Simulation summary

amorphous Si3N4 with 4.3 NH2 and 4.3 NH per nm² versus amorphous SiO2 with 4.1 OH per nm², initial uptake of HfCl4 after the inhibitor bis(dimethylamino)dimethylsilane (100 Pa; a full layer wherever it stays), precursor at 10 Pa; transition-state theory on ωB97M-V//r²SCAN+rVV10 (no better than guessing on published processes) (remark: r2SCAN+rVV10 missed its lab check on sticking probabilities; first steps on ideal surfaces, not a film's selectivity; one patch of a glass that a learned potential made; the slab has a lower form; this approach missed its lab check on selectivity; uptake on Si3N4 may be too high; uptake on SiO2 is rough); log10 of the Si3N4/SiO2 uptake rate ratio at 150 °C 0.0; log10 of the Si3N4/SiO2 uptake rate ratio at 250 °C 0.0; log10 of the Si3N4/SiO2 uptake rate ratio at 350 °C 0.0